Simulation summary

According to a learned potential, KNaB2S4 (space group C2) has a height above the crystal of the lowest other structure that a search finds, as a learned potential, and not DFT, relaxes both of -12 meV per atom. According to a learned potential, KNd2NiO5 (space group Immm) has a height above the crystal of the lowest other structure that a search finds, as a learned potential, and not DFT, relaxes both of 4 meV per atom. At the a learned potential level, Mn4Co3Al (space group Im-3m) shows a height above the crystal of the lowest other structure that a search finds, as a learned potential, and not DFT, relaxes both of -29 meV per atom. At the a learned potential level, V2O3F4 (space group Cc) shows a height above the crystal of the lowest other structure that a search finds, as a learned potential, and not DFT, relaxes both of -57 meV per atom.